Simulation summary

crystal & functional & remark & formation energy [eV] \\
\hline
isolated Sn center in HfO2:Sn for Δμ(O) = −2 eV & VASP (HSE06 single points, Freysoldt) & Fermi level 2 eV below the conduction edge & 0.600 \\
neighboring F–Si pair in ZrO2 with F in fourfold coordination at Δμ(O) = −1 eV & our DFT code (r²SCAN, Freysoldt) & Fermi level 2 eV below the conduction edge & 2.32 \\